| crystal | symmetry | case | method | remark | result |
|---|---|---|---|---|---|
| In4Au3SnBi | P3m1, No. 156 | substitutional Ga on the In site (site 4 of 4), 1 in 16 | rev-vdW-DF2 | - | mean density of states in a window of roughly ±0.4 eV centred on E_F 0.367 states/eV per atom |
| Co5Cu2 | C2/m, No. 12 | - | hybrid DFT (HSE06) | - | mean density of states in a window of roughly ±0.4 eV centred on E_F 0.269 states/eV per atom; maximum local spin moment 2.166 μ_B |
| Mg2Ta2Ir3 | R-3m, No. 166 | substitutional Ru on the Ir site (11-fold site), 1 in 12 | DFT (PBEsol) | - | mean density of states in a window of roughly ±0.4 eV centred on E_F 0.394 states/eV per atom |
| Ge3Si3C2 | Pmm2, No. 25 | neutral Si vacancy defect (site 1 of 3), 32-atom cell | PBEsol+D3 | - | mean density of states in a window of roughly ±0.4 eV centred on E_F 0.119 states/eV per atom |
| La2Pt2Ge3 | P21/m | K substituting for La (9-fold site), 1 in 8 | r2SCAN+SOC | - | mean density of states in a window of roughly ±0.4 eV centred on E_F 0.376 states/eV per atom |
| Fe4AlSi3 | P4/mmm, No. 123 | neutral Fe vacancy defect, 32-atom cell | r2SCAN+rVV10 | - | mean density of states in a window of roughly ±0.4 eV centred on E_F 0.455 states/eV per atom |
| TiTaV2O6 | R3, No. 146 | substitutional Mo on the vanadium site (site 1 of 2), 1 in 8 | r2SCAN+rVV10 | doubtful: the average over energy may be far from the value at the Fermi level itself, and can even change the other way | mean density of states in a window of roughly ±0.4 eV centred on E_F 0.289 states/eV per atom |
| Zr2Pd9Al | P4/mmm, No. 123 | substitutional Hf on the Zr site, 1 in 4 | DFT (PBEsol) | - | mean density of states in a window of roughly ±0.4 eV centred on E_F 0.384 states/eV per atom |
| MnCo3Ga2 | P-3m1 | neutral Co-on-Ga antisite (site 1 of 3), 36-atom cell | DFT (PBEsol) | - | mean density of states in a window of roughly ±0.4 eV centred on E_F 0.740 states/eV per atom; spin polarisation near the Fermi level 15.25 %; net spin magnetization integrated over the cell 30.98 μ_B; maximum local spin moment 2.781 μ_B |
| ditungsten boride | I4/mcm, No. 140 | substitutional O on the B site, 25% O | hybrid DFT (HSE06) | - | mean density of states in a window of roughly ±0.4 eV centred on E_F 0.388 states/eV per atom |
| WCrO4 | Cmmm | - | DFT (r2SCAN) | not the ground state | mean density of states in a window of roughly ±0.4 eV centred on E_F 0.199 states/eV per atom; spin polarisation near the Fermi level 21.09 %; maximum local spin moment 2.573 μ_B |
| Mn3Co2Ge3 | P63/mcm, No. 193 | - | DFT (r2SCAN) | - | mean density of states in a window of roughly ±0.4 eV centred on E_F 0.564 states/eV per atom; spin polarisation near the Fermi level -39.93 %; maximum local spin moment 3.404 μ_B |